Calculated properties

* amorphous SiO₂ with 4.1 OH/nm², band of the umbrella of CH3 bonded to C (2 modes per cell) at the reacting site after the step O-H* + O-Hf(NEtMe)3* → (O)2Hf(NEtMe)2* + HNEtMe (earlier: Hf(NEtMe)4 binds at O-H and loses NEtMe as HNEtMe), cell area 1.5 nm²: PBEsol (remark: not checked against measurements; one small patch, and a learned potential made the glass; the product may have lower forms; rough, from few k-points) IR intensity per cell summed over both in-plane directions 18 km/mol
* otherwise clean Si(001)-2×1, band of the bend of SnH bonded to three Si (2 modes per cell) at the reacting site before the step Cl* + H* → HCl(g) (at neighbouring atoms of two dimers in one row (Si-Cl and Sn-H)), 2.4 nm² cell: r2SCAN+rVV10 (remark: not checked against measurements; this method's intensities are noisy on Si and Ge, and weak ones by twofold or more) integrated IR absorption intensity per cell, polarised along the surface normal 0.1 km/mol